DFT results

Within SevenNet-l3i5 (machine-learned potential), Na4BaSrCd2Sb4 in Pm is found to have a shear modulus (Hill average) of 6.50 GPa, a Young's modulus (Hill average) of 17.97 GPa, a highest zone-centre vibration of the computed cell of 169.8 cm⁻¹, an energy of mixing from Na2SrCdSb2 and Na2BaCdSb2 in the Pmc21 structure of 1.364 meV/atom, a Poisson's ratio (Hill average) of 0.383 and a longitudinal speed of sound in a polycrystal of 2.733 km/s.
Within DFT (LDA), α-SnSe in Pnma is found to have a computed band gap of 0.48 eV. In experiments on it, the band gap is 0.88 eV (B29).
A nanosheet of YBiO$_2$Cl$_2$ was studied in RPBE, where its computed band gap equals 3.92 eV.
orthorhombic Ba$_4$SnPbO$_8$ in Cmmm was studied in DFT (LDA), where its energy of formation equals -2.60 eV/atom.
Within DFT-PBEsol, rhombohedral MnNiTe$_2$ (11-20) in R-3m (7.6 Å thin film) is found to have a net moment of 0.86 μB/atom.
Within DFT-PBE, tetragonal TiRuNiAl (1 1 0) in P4mm (4.3 Å thin film) is found to have a density of states within about 0.2 eV of the Fermi level of 0.742 states/eV per atom.
Within DFT-PBE, trigonal Cd$_4$Hg$_2$S$_3$Se$_3$ in P3m1 is found to have a shear modulus (Hill average) of 15.12 GPa, a Young's modulus (Hill average) of 41.03 GPa, an elastic constant C11 of 72.69 GPa, an elastic constant C12 of 37.39 GPa and an elastic constant C13 of 32.75 GPa.
Within DFT (LDA), trigonal PbSbAsO$_6$ in P312 is found to have a hole mass (harmonic mean over directions) of 0.626 m_e, a shear modulus (Hill average) of 52.58 GPa, a Young's modulus (Hill average) of 137.0 GPa, a highest zone-centre vibration of the computed cell of 675.7 cm⁻¹, an energy of mixing from PbAs2O6 and PbSb2O6 in the P-31m structure of 14.45 meV/atom and a Poisson's ratio (Hill average) of 0.303.
Within PBE0, a Nb substitutional on Ti in orthorhombic barium titanate (BaTiO$_3$) in Pmm2 (doped with 25% niobium and biaxially strained by -1% in the (100) plane) is found to have a computed gap between filled and empty levels of 0.000 eV.
tetragonal SrBaH$_4$ (1 0 1) in P4/mmm (10.6 Å thin film) was studied in DFT-PBE, where its distance between the film's outermost nuclei equals 8.689 Å and its shortest distance between two atoms equals 2.522 Å.
Within DFT-PBE, Co substituting for Si (site 6 of 9) in SnGeCSi9 in Cm (11.1% Co) is found to have a density of states within about 0.4 eV of the Fermi level of 0.331 states/eV per atom.
trigonal TaWN$_2$ (11-20) in P3m1 (6.1 Å thin film) was studied in DFT (r2SCAN) (remark: doubtful: it includes the strain energy of another functional's geometry), where its surface energy equals 1.21 J/m2.
Cd substituting for Ga in Cu2InGaSe4 in I-4 (1 in 4) was studied in DFT-PBEsol, where its substitution energy equals 0.50 eV.
Within DFT-PBEsol, B-type Sc2O3 in C2/m is found to have a computed widest gap near the Fermi level of 3.453 eV and a computed gap between filled and empty levels of 3.453 eV. In the lab, Sc2O3 (cubic, Ia-3) shows a band gap of 6.0 eV.
Within DFT-PBE, bcc tungsten (1 1 1) (3.6 Å thin film) (remark: doubtful: it includes the strain energy of another functional's geometry) is found to have a surface energy of 3.61 J/m2. Measurements on W (Im-3m) find a mean surface energy of 2.8 J/m² (crystal-vapor).
CsCl-type SiRu (1 1 0) (4.1 Å thin film) was studied in revPBE (remark: doubtful: it includes the strain energy of another functional's geometry), where its surface energy equals 1.62 J/m2.
orthorhombic Sr$_2$Pt$_2$Cd (1 0 0) in Immm (9.1 Å thin film) was studied in DFT (r2SCAN) (remark: doubtful: it includes the strain energy of another functional's geometry), where its surface energy equals 0.80 J/m2.
Within PW91, the (010) surface of W3Ge2Si4 in C2/m (9.2 Å film) is found to have a work function of 4.32 eV.
Within DFT (r2SCAN), a neutral In antisite on the Cd site in rhombohedral CdZn$_2$In$_2$O$_6$ in R3m (supercell of 44 atoms) is found to have a computed widest gap near the Fermi level of 0.947 eV and a computed gap between filled and empty levels of 0.000 eV.
orthorhombic Fe$_2$CoNiB$_2$ (1 1 0) in Fmm2 (7.1 Å thin film) was studied in DFT (r2SCAN), where its net moment equals 1.08 μB/atom.
Pd substituting for Ni in FeNiB2 in Amm2 (1 in 6) was studied in DFT-PBEsol, where its lattice constant a equals 3.008 Å, its lattice constant b equals 2.892 Å, its lattice constant c equals 7.331 Å, its mean distance from the doped site to its 7 nearest neighbours equals 2.205 Å and its change in volume per atom equals 2.738 %.
The (10-10) face of trigonal lutetium fluoride (LuF$_3$) in P-3m1 (6.7 Å thin film) was studied in DFT-PBE (remark: doubtful: it includes the strain energy of another functional's geometry), where its surface energy equals 0.20 J/m2.
The (010) surface of MgZnO2 in Cm (4.9 Å film) was studied in DFT-PBEsol, where its surface energy equals 1.29 J/m2.
orthorhombic Ga$_5$As$_2$Sb$_3$ (1 0 0) in Imm2 (4.2 Å thin film) was studied in DFT (r2SCAN), where its ionization energy equals 5.21 eV.